Calculated properties

Formula & Symmetry & Case & Theory & Remark & Result \\
\hline
the reaction IrCl(CO)3* → Ir(CO)3* + Cl* on Ir(111) precovered with 5.8 CH3 per nm² & - & 1.03 nm² cell & optB88-vdW//rev-vdW-DF2 & the same calculation in rev-vdW-DF2 missed its lab check on clean surfaces' barriers; an adsorbed state may be short-lived; no saddle, as the path falls straight to the products & energy of the proposed path's top above the adsorbed reactant 0.12 eV \\
rutile GeO2 & P42/mnm & interstitial Au & r2SCAN meta-GGA & - & Bader charge of the Au atom (defect charge +5) 1.67 e; Bader charge of the Au atom (defect charge +4) 1.42 e; Bader charge of the Au atom (defect charge +3) 1.26 e; Bader charge of the Au atom (defect charge +2) 0.86 e; Bader charge of the Au atom (defect charge +1) 0.45 e \\
WCl$_{6}$* + Si* → WCl$_{5}$* + SiCl* at the Si-terminated (112) facet of tetragonal WSi$_{2}$ with 14.5 Si per nm² already preadsorbed & - & 1.24 nm² cell & r2SCAN+rVV10//rev-vdW-DF2 & this method puts whole depositions too far uphill; the layer rearranges into a lower form than its reference; an adsorbed state may be short-lived; the surface itself rearranges; the search may have missed a lower arrangement of the layer & reaction energy (each species adsorbed separately) -1.56 eV \\
an Al vacancy near the interface of pseudomorphic Al0.5Ga0.5N on GaN(0001) & - & 6.0 Å into the Al0.5Ga0.5N from interface 2, the N face, (000-1), of GaN against Al0.5Ga0.5N, at a site bonded to 4 N & HISS & one site in one model; the defect moves or rebonds away from this site; not converged with the cell's size; the same calculation in HSE06 missed its lab check & effective correlation energy U (charge +3) 0.94 eV \\
amorphous In-Ga-Zn oxide (In:Ga:Zn = 5:1:6) & - & Zn atom (bonded to 4 O at 2.00 to 2.07 Å), defect-free, quenched sample 5 & r2SCAN with semicore states & such values missed their lab check; a learned potential made the glass & quadrupole coupling C_Q of ⁶⁷Zn 33.6 MHz \\
niobium mononitride & Fm-3m & under a constant hydrostatic pressure of 4 GPa, in tension along [100], other stresses relaxed, stress and strain counted from the hydrostatic state & DFT (PBEsol) & not checked against measurements; in r2SCAN the structure is unstable, or nearly so, even before it's strained; earlier instabilities weren't tested & ideal tensile strength (first peak of the true stress) 34.8 GPa; engineering tensile strain at the peak stress 12.5 % \\
ζ-niobia & - & substitutional Be impurity at the Nb site (Be$_{Nb}$) & DD-RSH-CAM & this charge state isn't settled & distance from the Be atom to its nearest neighbour, O (charge +3) 1.62 Å; displacement of the Be atom from the lattice site (charge +3) 1.62 Å; distance from the Be atom to its nearest neighbour, O (charge +2) 1.52 Å; displacement of the Be atom from the lattice site (charge +2) 1.41 Å; distance from the Be atom to its nearest neighbour, O (charge 0) 1.59 Å; displacement of the Be atom from the lattice site (charge 0) 0.98 Å \\
dimolybdenum carbide & Pbcn & substitutional Ge impurity at the C site (Ge$_{C}$) & r2SCAN meta-GGA & not checked against measurements & solution energy (against bulk Ge and diamond) 4.29 eV \\
Ga$_{2}$O$_{3}$ in the amorphous phase & - & O atom (bonded to 3 Ga; 3.19 Å from the defect) at an O vacancy holding one H (charge +1; as H on metal; the missing O was bonded to 3 Ga; nearest metals Ga at 1.7 Å, Ga at 1.9 Å, Ga at 2.3 Å, Ga at 3.0 Å and Ga at 3.7 Å) & r2SCAN meta-GGA & such values missed their lab check; a learned potential made the glass & quadrupole coupling C_Q of ¹⁷O 4.93 MHz; field-gradient asymmetry η 0.54 \\
TaC & Fm-3m & P migration by the interstitial mechanism, at rest P takes a site of C and pushes that atom out, under 1 bar of P2, as if the solution stayed dilute and no compound formed & r2SCAN+rVV10 + harmonic transition-state theory on rescaled r2SCAN geometries and vibrations & not checked against measurements; the small cell strains the interstitial, raising its energy; the small cell strains the saddle, raising its energy; reaching this path from the most stable site may cost more & log10 of the permeability in atoms/(m s) (100 °C) -102.4; log10 of the permeability in atoms/(m s) (400 °C) -49.0; log10 of the permeability in atoms/(m s) (800 °C) -24.2 \\
t-HfO$_{2}$ (001) slab in vacuum (P42/nmc, 6 cation layers) & - & indexed on a 3.6 × 3.6 × 5.2 Å cell, with 1 NH3 taken up on each face per 25 Å² cell & r2SCAN+rVV10 & not checked against measurements; the lowest empty level may be a vacuum state; the film left that phase as it relaxed, and what it became depends on the search; sensitive to the arrangement of H; the k-mesh can miss a band edge & electron affinity (mean of both faces) 0.54 eV; theoretical band gap (counting any surface states) 4.76 eV \\
anatase TiO$_{2}$ co-doped with 1 Dy substituting for Ti and 1 interstitial H per 16 formula units & - & lowest arrangement found, stress-free, space group P1, the ideal anatase cell's axes a ≤ b & DFT-LDA & the same calculation in PBEsol on the r2SCAN+rVV10 structure missed its lab check & optical permittivity along a 6.43; optical permittivity along b 6.61; optical permittivity along c 5.98 \\
O vacancy in amorphous In–Ga–O with a cation ratio In:Ga of 2:1 & - & mean over 5 sites with 4 In around the O site & HSE06 hybrid DFT & a learned potential made the glass; not checked against measurements; the RPA puts such levels lower in energy; some of its traps are shallow in r2SCAN, and may ionise in a larger cell; leaves out sites that trap nothing; at some sites another trap is over 1 eV lower & transition level below conduction band (+2/0) -0.28 eV \\
zirconium orthosilicate & I4$_{1}$/amd & P–P defect pair (P$_{Si}$–P$_{Si}$), charge +1, spin 1/2, about Cs symmetry, nucleus: Zr with 8 O at 2.18 to 2.37 Å, with the most spin & HSE06 hybrid DFT & this charge is never the stable one & net spin on the atom (in its Voronoi cell) 0.725 electrons; net s spin on the atom (in its PAW sphere) 0.065 electrons; net p spin on the atom (in its PAW sphere) -0.003 electrons; net d spin on the atom (in its PAW sphere) 0.578 electrons \\
gaseous In(OH)3 & - & name: trihydroxoindium & binary-encounter-Bethe (BEB) theory on G0W0 levels//ωB97X-D3(BJ) & this method missed its lab check & peak total electron-impact ionization cross section 10.3 Å² \\
interstitial O at the Σ17 (1 -5 5)/(-7 -1 1) asymmetric grain boundary (61.9°) in fluorite CoSi$_{2}$ & - & site ranked 70 of 77 from the most stable by a learned potential, 0.99 solute atoms per nm² & DFT (PBEsol) & not checked against measurements; may depend on the cell's size & segregation energy from its most stable site in bulk CoSi2 (negative if bound) 0.82 eV \\
OH-terminated α-cristobalite SiO$_{2}$(101) with 4.9 single Si-OH groups per nm² & - & band of the O-H stretch of OH bonded to Ga and Hf (one mode per cell) at the reacting site after the step Hf-O-H* + GaMe3 → Hf-O-GaMe2* + CH4 (earlier: HfCl4 binds at O-H and loses Cl as HCl, then H2O replaces the grafted group's Cl with OH, releasing HCl (three times)), 1.6 nm² cell & rev-vdW-DF2 & the product may have lower forms & mean length of the stretching bonds 0.968 Å \\
Te-site-doped ZnTe (F-43m) with 5.6×10²⁰ Sb atoms per cm³ (3.12% of that sublattice) & - & periodic array of neutral dopants, at the undoped r2SCAN+rVV10 lattice, no spin-orbit coupling & LAK on r2SCAN geometries & not checked against measurements & Fermi level below the valence band edge (undoped host with as many holes in jellium) 0.161 eV \\
Zn$_{2}$SiO$_{4}$ glass & - & reaction Zn-O + HCl → Zn-Cl + H-O of one molecule with one Zn-O bond, at one 1.92 Å bond picked for a low transition state and for a low product, with the attacked Zn bonded to 4 O, and the leaving O to 1 Si and 2 Zn at angles of 94° and 153° to the bond & r2SCAN+rVV10 & a learned potential made the glass; other bonds change too; the molecule splits at another bond first; the attacked bond doesn't fully break; counted from a lower form of the glass & zero-point correction to the reaction energy (from the free gas and the empty glass) 0.16 eV \\
interstitial H in a non-crystalline In-Ga-Mg mixed oxide (In:Ga:Mg = 1:1:1 by moles of metal) & - & - & DD-PBE0 & a learned potential made the glass; not checked against measurements; only 9 of 18 sites gave a value; a larger cell would probably lower r2SCAN's barrier at some sites & standard deviation over sites of the lowest single-hop barrier (charge -1, from H on metal to a hydroxyl) 0.58 eV \\
4H-silicon carbide & - & Ti–Ge defect pair (Ti$_{Si}$–Ge$_{Si}$), 4H polytype, charge 0, on the Si site with 4 C at 1.89 to 1.90 Å and the Si site with 4 C at 1.88 to 1.89 Å, atom: Ge with 4 C at 1.95 to 1.97 Å, part of the defect & PBEsol ΔSCF on r2SCAN geometries & such values missed their lab check & core-level Ge 2p binding-energy shift (relative to Ge on Si's site at charge 0) 0.01 eV \\
initially bare cubic TaN(100), after replacing 1.3 N per nm² by 2 O each & - & removal of one surface atom as TaO2(g), 0.77 nm² cell & r2SCAN+rVV10 & not checked against measurements; a rebuilt layer, which a real surface needn't reach; an upper bound; r2SCAN+rVV10's magnetism here may be an artefact; the starting surface has a lower form & removal energy (at the easiest site found, with any ligands taken from the surface) 10.30 eV \\
substitutional Nb on the Ir site in amorphous Ir$_{45}$Ta$_{55}$ & - & mean over sites & RPBE on r2SCAN geometries & not checked against measurements; a learned potential made the glass; only 2 sites gave a value & substitution energy (against bulk Nb and bulk Ir) 0.97 eV \\
gas-phase dissociative electron attachment e⁻ + V(tBu)Cl3 → V(tBu)Cl2⁻ (rearranged) + Cl & - & - & PBE0-D3(BJ)//ωB97X-D3(BJ) & not checked against measurements & thermochemical threshold energy at 0 K 1.48 eV \\
amorphous 1:3:2 indium-gallium-zinc oxide & - & Zn atom (bonded to 4 O; 3.82 Å from the defect) at interstitial H (charge -1; as a hydroxyl; nearest metals Ga at 2.3 Å, Zn at 2.5 Å, Zn at 3.0 Å, In at 3.2 Å and Zn at 3.4 Å) & LAK on r2SCAN geometries & such values missed their lab check; a learned potential made the glass; metals trap two of the electrons, and in HSE06 such forms are almost never as stable as charge +1 & quadrupole coupling C_Q of ⁶⁷Zn -17.5 MHz \\
amorphous 1:2:1 indium-gallium-zinc oxide & - & O vacancy holding one H (charge 0; as H on metal; the missing O was bonded to 2 In and 1 Ga; nearest metals Ga at 2.0 Å, In at 2.1 Å, In at 2.2 Å, In at 3.2 Å and Zn at 3.3 Å) & r2SCAN meta-GGA & not checked against measurements; a learned potential made the glass; it may ionize in a larger cell; this form is never the stable one in HSE06 & standard deviation of the whole ESR pattern from In, Ga and H hyperfine splittings 399.5 mT; standard deviation of the whole ESR pattern from In, Ga and H hyperfine splittings (without the nucleus that adds most) 120.1 mT; participation ratio of the spin (as a share of a cell of about 170 atoms) 0.049 \\
regular oxygen atom near the interface of Si$_{4}$O$_{5}$N$_{2}$ on silicon(001) & - & 0.2 Å into the Si from interface 1, total charge +1, reaction: H in a bond of the channel → H on the interface's O & HSE06 + transition-state theory with a kT/h prefactor & one path at one site in one model; an end point may not be fully relaxed; more than one step, with one saddle converged; the reactants have a lower arrangement; not checked against measurements & log10 of the zero-point-corrected forward rate per second (at 125 °C) 3.2; log10 of the zero-point-corrected forward rate per second (at 400 °C) 7.4 \\
amorphous InGaZnO4 & - & O atom (bonded to 2 In, 1 Ga and 1 Zn; to 1 In, 1 Ga and 1 Zn without the defect; 3.60 Å from the defect) at an O vacancy with one H 2.3 Å away (charge +1; as H on metal; the missing O was bonded to 1 In, 1 Ga and 2 Zn; the metals nearest to the vacant site are Ga at 2.0 Å, Zn at 2.2 Å, Zn at 2.4 Å, In at 3.0 Å and Ga at 3.1 Å) & HSE06 on r2SCAN geometries & such values missed their lab check; a learned potential made the glass; the sign means little, as η is near 1 & quadrupole coupling C_Q of ¹⁷O -2.76 MHz \\
zincblende gallium(III) arsenide & F-43m & vacancy–Si defect pair (Va$_{Ga}$–Si$_{As}$), net spin 0 μB at charge -2 and 1 μB at charge -3 & r2SCAN meta-GGA & the pair isn't bound at some charges; this method missed its lab check & transition level above valence band (-2/-3) 0.92 eV; transition level below conduction band (-2/-3) 0.04 eV \\
gas-phase reaction In(SiCl3)Cl2 → InCl2 + SiCl3 & - & - & a collision-limit estimate on PBE0-D3(BJ) & not checked against measurements & log10 of an upper bound on the high-pressure rate constant in s⁻¹ (300 °C) -2.2; log10 of an upper bound on the high-pressure rate constant in s⁻¹ (400 °C) 1.0 \\
c-C(CH$_{3}$)(SiI$_{3}$)CHCHCHCH adsorbed on HfSi(210) with Si termination (cell axes b < c < a) & - & - & rev-vdW-DF2 & an adsorbate has partly split; some starts fell apart, so it may be short-lived & shortest bond from adsorbate Si to surface Hf 2.75 Å; shortest bond from adsorbate Si to surface Si 2.79 Å; shortest bond from adsorbate I to surface Hf 2.94 Å; shortest bond from adsorbate C to surface Hf 2.62 Å; longest C-C bond length within the adsorbate 1.56 Å; C-Si bond length within the adsorbate 2.01 Å \\
aqueous Si(GeH$_{3}$)(OH)$_{2}$-GeH$_{3}$ + OH⁻ reaction (Si–Ge cleavage, SiGe cluster model) & - & no further explicit waters, etchant at 1 mol/L, associative path & DLPNO-CCSD(T)/CBS//B3LYP-D4 plus ωB97M-V/SMD solvation & this method missed its lab check; the change with temperature is unreliable; with so few waters the barrier may be far off; ωB97M-V's barriers for Ge and SiGe are far above those from measured etch rates & log10 of the Eyring rate per bond in s⁻¹ (80 °C, 1 mol/L of etchant) 3.5 \\